DFT results

With r2SCAN+rVV10, we obtain for a top Al atom (originally bonded to 3 O) carrying 2 acnac (the surface has 2 H on its O atoms; acnac = 4-iminopent-2-en-2-olate) on bare α-Al2O3(0001) (1.37 nm² cell) (remark: a state may be metastable; crowded by its periodic images) a Bader charge q of the aluminum atom of 2.60 e, a sum of the Bader charges of the ligands of -1.73 e, an Al atom outward displacement of 1.07 Å, a smallest bond length linking the aluminum atom to the surface of 1.81 Å and a remaining surface coordination of the Al atom, ligands excluded of 3. With r2SCAN+rVV10, we obtain for the reaction AsH2C(CH3)3(g) → AsHC(CH3)3* + H* (dissociative adsorption) at the two atoms of one dimer (bare Si and bare Si) on otherwise Cl-covered Si(001)-2×1 (2.36 nm² cell) (remark: its k-points omit Γ, so the gap may be too wide) a vacuum-aligned highest occupied eigenvalue of the initial slab of -6.06 eV and a pre-reaction slab LUMO (vs. vacuum) of -4.90 eV. Calculations on a single Cu adatom on one pseudomorphic layer of Ru grown on Ir(111) with transition-state theory on r2SCAN+rVV10 (remark: not checked against measurements; the program warned about an electronic state; the added element's arrangement is assumed) yield an adatom hop rate per path along the easy diffusion direction at 25 °C of 8.6e+09 s⁻¹, an adatom hop rate per path along the easy diffusion direction at 100 °C of 2.6e+10 s⁻¹ and an adatom hop rate per path along the easy diffusion direction at 250 °C of 9.4e+10 s⁻¹. With PBEsol on r2SCAN+rVV10 geometries, we obtain for 180° domain wall on (110) in ferroelectric orthorhombic Pca2_1 Hf$_{0.5}$Zr$_{0.5}$O$_{2}$ with Si substituted for Hf at the wall (with the tetragonal pattern reversed and the polar layers in register, cations ordered in planes that alternate along c, charge 0, defect at (0.5, 0.5, 0) of the non-polar parent's cell, one defect per 74 Å² of wall, wall moving with oxygen crossing the cation plane) (remark: not checked against measurements; depends on the cell's width) a clean-wall barrier for an equal wall area of 0.256 eV. Calculations on an O atom (of a hydroxyl; neighbours Zn at 1.98 Å (which has 4 O), In at 2.06 Å (5 O); H at 0.985 Å; 0.99 Å from the defect) at interstitial H (charge +1; as a hydroxyl; nearest metals Zn at 2.3 Å, Ga at 2.5 Å, Zn at 2.5 Å, In at 2.6 Å and Zn at 2.9 Å) in amorphous oxide with a metal composition of In:Ga:Zn = 1:1:4 (convolved with a 1 eV broadening function, energies calibrated on the observed peak of ZnO) with LAK with a full core hole on r2SCAN geometries (remark: such values missed their lab check; a learned potential made the glass; includes a lasting rearrangement of the glass) yield a X-ray absorption onset E$_{onset}$ at the O K edge (0.25 Mb criterion) of 532.94 eV, an absorption-weighted mean photon energy ⟨E⟩ at the O K edge from 528 to 548 eV of 539.42 eV, an O K-edge XANES peak energy (peak 1 of 2) of 535.5 eV and an absorption peak position E$_{peak}$ at the O K edge (peak 2 of 2) of 539.8 eV. Calculations on As_Ge at the (111) intrinsic stacking fault in Ge in #227 (q = 0, incl. its charge carrier as under heavy doping, this site minus the bulk site) with HSE06 on r2SCAN geometries (VASP) (remark: not checked against measurements; the cell has little or no gap) yield a relative energy of the site with local hexagonal stacking at a distance of 0.4 Å from the middle of the fault of -0.053 eV and a relative energy of the site with local hexagonal stacking at a distance of 2.9 Å from the middle of the fault of -0.029 eV. With HSE06 on r2SCAN geometries, we obtain for an In atom (bonded to 6 O; to 5 O without the defect; 3.95 Å from the defect) at an O vacancy holding one H (charge -1; as H on metal; the missing O was bonded to 1 In and 2 Zn; nearest metals Zn at 1.8 Å, In at 2.1 Å, Zn at 2.8 Å, Zn at 2.8 Å and Zn at 3.0 Å) in amorphous In-Ga-Zn oxide (In:Ga:Zn = 1:3:6) (remark: such values missed their lab check, which had only other elements; a learned potential made the glass; it may ionize in a larger cell; metals trap two of the electrons, and in HSE06 such forms are almost never as stable as charge +1) an indium-115 quadrupolar coupling C_Q of 274 MHz. Calculations on an O vacancy holding one H (charge 0; as H on metal; the missing O was bonded to 1 In, 1 Ga and 1 Zn; nearest metals Zn at 1.7 Å, In at 2.0 Å, Ga at 2.4 Å, Ga at 3.4 Å and Ga at 3.6 Å) in amorphous InGaZnO4 (cooled at 3 K/ps) with HSE (remark: not checked against measurements; a learned potential made the glass) yield an E$_{q}$ − ½(E_(q−1) + E_(q+1)) (> 0: charge state q never stable) of 0.82 eV.